First-principles data

TlGaF6 (R-3) by RS-DDH → calculated E$_{g}$ (direct) 6.772 eV
InCl (Fm-3m) by hybrid DFT (HSE06) → calculated E$_{g}$ (direct) 2.194 eV
ordered GeSe$_{0.25}$Te$_{0.75}$ (Cm), (001) biaxial strain, ε = -1.2% by HSE12 → calculated E$_{g}$ (direct) 1.074 eV
Ag$_{2}$PtF$_{6}$ (P$\bar{3}$m1) by DFT-PBEsol → calculated E$_{g}$ (direct) 1.877 eV
Ge$_{3}$AsO$_{4}$F$_{3}$ (R3), under 8 GPa pressure by DFT-PBEsol → calculated E$_{g}$ (direct) 3.140 eV
Ga2AlB2As5 (Cm), +1% biaxial strain in the (010) plane by B3PW91 → calculated E$_{g}$ (direct) 1.567 eV
KRb3Li4Te4 (I4mm) by hybrid DFT (HSE06) → calculated E$_{g}$ (direct) 3.139 eV
C$_{2}$HgN$_{2}$Se$_{2}$ (C2/m), under 0.5 GPa pressure by r2SCAN+D3(BJ) → calculated E$_{g}$ (direct) 2.287 eV